Computed values

1. Ba2HgCoO4 (space group P4/mmm): optB88-vdW (remark: doubtful: it includes the strain energy of another functional's geometry) ΔHf -2.07 eV/atom
2. ordered Ga0.5Al0.5N (space group F-43m, no. 216): PBE+D3(BJ) (remark: doubtful: it includes the strain energy of another functional's geometry) ΔHf -0.94 eV/atom
3. ScInN2 (space group P-3m1): DFT (PBEsol) (remark: doubtful: it includes the strain energy of another functional's geometry) ΔHf -0.96 eV/atom
4. LuSc3AlN5 (space group R3m): DFT (PBE) ΔHf -1.70 eV/atom
5. PtNi3GeSi3 (space group Pm, no. 6): DFT (PBEsol) ΔHf -0.57 eV/atom
6. Sc3Zn2InO8 (space group Cm): MACE-MPA-0 (machine-learned potential) ΔHf -2.65 eV/atom
7. CuSnO2, sheet: PBE+D3(BJ) ΔHf -0.74 eV/atom
8. MgH2 (space group Pnma): PET-OMAD-S (machine-learned potential) ΔHf -0.15 eV/atom [measured: MgH2 (TiO2 type, P42/mnm): formation enthalpy -17.79 kcal/mol]
9. TaNbVN3 (space group P3m1, no. 156): revPBE (remark: doubtful: it includes the strain energy of another functional's geometry) ΔHf -0.88 eV/atom
10. YB12 (space group Fm-3m, no. 225): PET-OMat-S (machine-learned potential) ΔHf -0.23 eV/atom
11. CdMn5Se6 (space group C2/m, no. 12): MACE-MPA-0 (machine-learned potential) (remark: not the ground state) ΔHf -0.40 eV/atom
12. Ti4TaC5 (space group R-3m, no. 166): DFT (PBE) ΔHf -0.87 eV/atom
13. CrFePt2 (space group Pmmm): PET-OMat-S (machine-learned potential) ΔHf -0.19 eV/atom
14. ordered Ga0.5Al0.5P (space group P3m1, no. 156): PBEsol+D3(BJ) ΔHf -0.42 eV/atom
15. In3P2Sb (space group C222, no. 21): PET-OMAD-S (machine-learned potential) ΔHf -0.13 eV/atom
16. GeZnO2 (space group R-3m, no. 166): SCAN (remark: doubtful: it includes the strain energy of another functional's geometry) ΔHf -1.00 eV/atom